crystal; case; theory; remark; E_slab+ads − E_slab − E_ads,free [eV]
SiH2(NEt2)2 adsorbed on a free monolayer of WS2; coverage 0.72 per nm², intact; HSE06-D3//r2SCAN+rVV10; not checked against measurements; -1.01